Calculated properties

We ran r2SCAN on VMo2O8 [P-3m1] and found that its density of states within about 0.4 eV of the Fermi level is 0.201 states/eV per atom, its spin polarisation near the Fermi level is 98.96 % and its largest spin moment on one atom is 0.897 μB.
We ran PBEsol+SOC on Sr2CoB2O6 [C2/m] and found that its density of states within about 0.4 eV of the Fermi level is 0.353 states/eV per atom, its largest spin moment on one atom is 2.571 μB and its largest orbital moment on one atom, in size is 0.253 μB.
When monoclinic Ca3Cu3Ga6Sn2Si [C2, #5] (6 GPa) is calculated with mBEEF, the density of states within about 0.4 eV of the Fermi level is 0.215 states/eV per atom.
When Pt5NiP [P4/mmm] is calculated with vdW-DF, the density of states within about 0.4 eV of the Fermi level is 1.000 states/eV per atom and the largest spin moment on one atom is 0.783 μB.
We ran LDA on Cd6SnS3Se4 [Cm] (+2% biaxial strain in the (001) plane) and found that its density of states within about 0.4 eV of the Fermi level is 0.099 states/eV per atom.
We ran PBEsol on trigonal Ni9BiSb2O3 [P-3m1, #164] and found that its density of states within about 0.4 eV of the Fermi level is 0.781 states/eV per atom.
When cubic MnIn12 [Im-3, #204] (3 GPa) is calculated with LDA (VWN), the density of states within about 0.4 eV of the Fermi level is 0.521 states/eV per atom, the spin polarisation near the Fermi level is -19.22 % and the largest spin moment on one atom is 3.458 μB.
We ran PBEsol on orthorhombic TiBi2 [Pnma, #62] (constrained to the HfBi2 lattice) and found that its density of states within about 0.4 eV of the Fermi level is 0.738 states/eV per atom.